Simulation summary

1. Si-I, pair made of a Te substitutional and a Se substitutional, M_tot = 0 μ_B at q = +2, M_tot = 1 μ_B at q = +1: r²SCAN (remark: such energies were too low in their lab check) vertical emission energy if radiative (electron capture at charge +2) 0.32 eV, vertical photoionization energy (electron release from charge +1) 0.38 eV, vertical emission energy if radiative (hole capture at charge +1) 0.39 eV, vertical photoionization energy (hole release from charge +2) 0.46 eV
2. monoclinic O2Zr, substitutional C on the O site, O site surrounded by 3 Zr atoms averaging 2.09 Å away, m_tot(q = +2) = 2 μB, m_tot(q = +1) = 1 μB, q = +2 not in its ground-state configuration: r²SCAN (remark: one charge is never the lowest (negative U); such energies were too low in their lab check) vertical emission energy if radiative (electron capture at charge +2) 1.28 eV, vertical photoionization energy (electron release from charge +1) 3.10 eV
3. cubic GaP, substitutional Ag on the Ga site, M_tot = 1 μ_B at q = -1, M_tot = 0 μ_B at q = -2: HISS (remark: such values missed their lab check) vertical emission energy if radiative (electron capture at charge -1) 1.41 eV, vertical photoionization energy (electron release from charge -2) 1.73 eV, vertical emission energy if radiative (hole capture at charge -2) 0.82 eV, vertical photoionization energy (hole release from charge -1) 1.13 eV
4. beta-N4Si3 in P6_3/m, pair made of the O interstitial and substitutional P on the Si site, M_tot = 1 μ_B at q = 0, M_tot = 0 μ_B at q = -1: DD-r²SCAN (remark: it has rearranged away from the named sites; such values missed their lab check) vertical emission energy if radiative (electron capture at charge 0) 3.66 eV, vertical photoionization energy (electron release from charge -1) 5.63 eV, vertical emission energy if radiative (hole capture at charge -1) 1.32 eV, vertical photoionization energy (hole release from charge 0) 3.29 eV
5. c-In2O3, substitutional Ir on the In site, 6-coordinate In site, mean In–O bond length 2.18 Å, spin-only moments 3 μB (charge +3) and 2 μB (charge +2): HISS (remark: such values missed their lab check) vertical emission energy if radiative (electron capture at charge +3) 2.19 eV
6. wurtzite AlN in P6_3mc, pair made of the H interstitial and substitutional Ti on the Al site, net magnetization 0 μB (q = +2), 1 μB (q = +1), metastable geometry for q = +1: HISS (remark: one charge is never the lowest (negative U); the pair isn't bound at some charges; such values missed their lab check) vertical emission energy if radiative (electron capture at charge +2) 2.48 eV, vertical photoionization energy (electron release from charge +1) 4.41 eV, vertical emission energy if radiative (hole capture at charge +1) 2.21 eV, vertical photoionization energy (hole release from charge +2) 4.14 eV
7. monoclinic HfO2 in P21/c, interstitial W, net spin 1 μB at charge +5 and 0 μB at charge +4: HSE (remark: the spin is unsure; an unsure charge correction; the host also self-traps holes; such energies were too low in their lab check) vertical emission energy if radiative (hole capture at charge +4) 1.02 eV, vertical photoionization energy (hole release from charge +5) 2.70 eV
8. ordered Hf0.5Zr0.5O2 in Pc, substitutional C on the O site, O position, neighbour shell 2 Hf + 2 Zr averaging 2.19 Å, spin moment 1 μB at q = +5, 0 μB at q = +4: HSE (remark: it has rearranged away from the named sites; one charge is never the lowest (negative U); an unsure charge correction; a lower structure may be missing; the host also self-traps holes; such energies were too low in their lab check) vertical emission energy if radiative (hole capture at charge +4) 0.25 eV, vertical photoionization energy (hole release from charge +5) 3.37 eV
9. beta-Ga2O3 in C2/m, Ir on Ga's site, on the Ga site with 6 O neighbours at a mean 2.00 Å, net spin 2 μB at charge +2 and 1 μB at charge +1: DD-r²SCAN (remark: the host also self-traps holes; such values missed their lab check) vertical emission energy if radiative (hole capture at charge +1) 0.81 eV, vertical photoionization energy (hole release from charge +2) 2.45 eV
10. hexagonal La2O3 in P-3m1, Cu on La's site, net spin 1 μB at charge -1 and 0 μB at charge -2: r²SCAN (remark: it has rearranged away from the named sites; the host also self-traps holes; such energies were too low in their lab check) vertical emission energy if radiative (hole capture at charge -2) 0.40 eV, vertical photoionization energy (hole release from charge -1) 3.67 eV
11. anatase TiO2 in I41/amd, Co on Ti's site, net spin 4 μB at charge -1 and 3 μB at charge -2: HSE (remark: such energies were too low in their lab check) vertical emission energy if radiative (electron capture at charge -1) 0.50 eV, vertical photoionization energy (electron release from charge -2) 2.24 eV
12. 4H-CSi, pair made of the Si vacancy and a C-on-Si antisite defect, hexagonal and quasi-cubic Si sites, net spin 0 μB at charge 0 and 1 μB at charge -1, metastable configuration at charge -1: HSE (remark: the spin is unsure; may be a broken-symmetry spin state; such energies were too low in their lab check) vertical emission energy if radiative (electron capture at charge 0) 1.27 eV, vertical photoionization energy (electron release from charge -1) 1.89 eV, vertical emission energy if radiative (hole capture at charge -1) 1.25 eV, vertical photoionization energy (hole release from charge 0) 1.87 eV
13. BN in F-43m, Mn on B's site, net spin 1 μB at charge +1 and 2 μB at charge 0, in a metastable form at charge 0: DD-r²SCAN (remark: a lower electronic state was found; such values missed their lab check) vertical emission energy if radiative (electron capture at charge +1) 3.46 eV, vertical photoionization energy (electron release from charge 0) 4.89 eV, vertical emission energy if radiative (hole capture at charge 0) 1.79 eV, vertical photoionization energy (hole release from charge +1) 3.21 eV